DFT-r2SCAN gives Sr3C3Te [P-6m2] (remark: signs depend on the cell's orientation) an e22 of -0.82 C m⁻².